{"compound": "Nb3ZnMg2", "space_group": "No. 123", "method": "MGGAC", "density of states within about 0.4 eV of the Fermi level [states/eV per atom]": 0.633}
{"compound": "Nb2AuC", "space_group": "No. 166", "system": "neutral Nb_i center, 28-atom cell, from the pure elements", "method": "SCAN+rVV10", "remark": "doubtful: it includes the strain energy of another functional's geometry", "defect formation energy [eV]": 1.55}
{"compound": "SrV3O7", "space_group": "No. 59", "method": "LDA+U", "largest spin moment on one atom [μB]": 1.036}
{"compound": "WAl5", "space_group": "No. 182", "system": "Y_W center, 1 in 8", "method": "PET-OMAD-S (machine-learned potential)", "substitution energy [eV]": 0.94}